Simulation summary

compound  case  method  remark  decadic logarithm of the reactive sticking coefficient at 300 °C in the absence of blocking by the layer
surface reaction HCHO_ads → CH2_ads + O_ads on Ru(0001) with 5.9 × 10¹⁴ cm⁻² of preadsorbed Cl  slab cell with a surface area of 1.02 nm²  harmonic transition-state theory on rev-vdW-DF2  this method missed its lab check on clean surfaces' barriers; any barrier to entering the layer is left out  -5.4